Calculated properties

compound; symmetry; system; functional; remark; result; observed
AlB2-type MoB₂; -; -; r²SCAN; "has imaginary modes; without LO-TO splitting"; highest zone-center phonon frequency 859 cm⁻¹; -
MoSrO₄; Cmcm, No. 63; -; r²SCAN; -; "highest phonon frequency 946 cm-1; highest longitudinal phonon frequency at gamma 946 cm-1; mean phonon frequency 352 cm-1; Debye temperature of the mean phonon frequency 676 K; widest phonon gap 411 cm-1; zero point energy 65.5 meV/atom"; MoSrO4 (scheelite, I41/a): Debye temperature = 252 K (from elastic constants)
CoSrP₂O₇; P2₁/c, No. 14; at 300 K; r2SCAN+U; -; "cubic forces at classical thermal displacements percent of harmonic 14; four phonon percent of heat carrying phonons scattering 8; tunnelling percent of conductivity 15"; -
monoclinic SiP2O7; P21/c; electrons; HSE06 + SOC; -; "Seebeck coefficient at 900 K (doping 1e+18 per cm³) -548 μV/K; Seebeck coefficient at 900 K (doping 1e+19 per cm³) -351 μV/K; Seebeck coefficient at 900 K (doping 1e+20 per cm³) -165 μV/K"; -
SnPtSe₄; P2/m, No. 10; positive charge carriers (holes); HSE06 + SOC; -; "highest power factor over relaxation time (300 K) 4.6 ×10¹⁰ W/(m K² s); highest power factor over relaxation time (600 K) 13 ×10¹⁰ W/(m K² s); highest power factor over relaxation time (900 K) 22 ×10¹⁰ W/(m K² s)"; -
Zn₂TeSe; P-4m2, No. 115; -; r2SCAN + SOC; -; undoped Seebeck coefficient (900 K) -440 μV/K; -
GaPd₅As; P4/mmm, No. 123; negative charge carriers (e⁻); r2SCAN + SOC; The undoped crystal's own electrons and holes change the coefficient by 10 μV/K or more up to 10²¹ per cm³ at 300 K, up to 10²¹ at 600 K and up to 10²¹ at 900 K, and the second set's often at heavier doping and lower temperature too. Those values, of which some even have their sign reversed, hang on the overlap, and on giving electrons and holes the same relaxation time. r2SCAN can close a real gap; "highest power factor over relaxation time (300 K) 0.093 ×10¹⁰ W/(m K² s); highest power factor over relaxation time (600 K) 0.10 ×10¹⁰ W/(m K² s); highest power factor over relaxation time (900 K) 0.15 ×10¹⁰ W/(m K² s)"; -
hexagonal perovskite RbMgH3; P63/mmc; -; r²SCAN; -; "vibrational free energy (50 K) 107 meV/atom; vibrational free energy (100 K) 105 meV/atom; vibrational free energy (200 K) 97 meV/atom; vibrational free energy (298 K) 83 meV/atom; vibrational free energy (600 K) 12 meV/atom; vibrational free energy (1000 K) -131 meV/atom"; -